DFT results

Ce4CmO10 (space group I4/mmm) by r2SCAN => cell volume per atom 13.3 A^3/atom
BaLaNiS3 (space group Cmcm) by r2SCAN+rVV10 => cell volume per atom 24.5 A^3/atom
Cu4SbP10 (space group R3m) by r2SCAN => cell volume per atom 18.0 A^3/atom
Mn$_{3}$Co (space group No. 71) by r2SCAN => cell volume per atom 12.9 A^3/atom
Ce$_{2}$UPu$_{3}$N$_{6}$ (space group No. 12) by r2SCAN => cell volume per atom 15.6 A^3/atom
WRu$_{6}$Al$_{5}$ (space group No. 65) by r2SCAN => cell volume per atom 13.5 A^3/atom
Sc3ZrPt12 (space group P4/mmm) by r2SCAN => cell volume per atom 15.9 A^3/atom
SrNdCuS$_{3}$ (space group No. 62) by r2SCAN => cell volume per atom 23.0 A^3/atom
C$_{10}$H$_{14}$O$_{2}$ (space group No. 9) by r2SCAN+rVV10 => cell volume per atom 8.1 A^3/atom
YCuP (space group P-6m2) by r2SCAN => cell volume per atom 17.5 A^3/atom
DyPSe4 (space group P-1) by r2SCAN+rVV10 => cell volume per atom 26.8 A^3/atom
Ni$_{3}$Pt (space group No. 25) by r2SCAN => cell volume per atom 12.0 A^3/atom
La2CoAgZn (space group P4/mmm) by r2SCAN => cell volume per atom 25.0 A^3/atom
La$_{2}$YNpO$_{8}$ (space group No. 10) by r2SCAN => cell volume per atom 14.0 A^3/atom
Y$_{2}$Pd$_{4}$ZnGa$_{3}$ (space group No. 115) by r2SCAN => cell volume per atom 18.2 A^3/atom
YIn(PO4)2 (space group I-4m2) by r2SCAN => cell volume per atom 11.5 A^3/atom